DFT results

clean (001) surface of germanium with 2×1 periodicity, neutral Te atom on Ge's site, 1.28 nm² surface cell | r2SCAN+rVV10 (remark: its electronic state is in doubt) | ⟨d(Te–host)⟩, layer 3, between dimer rows: 2.75 Å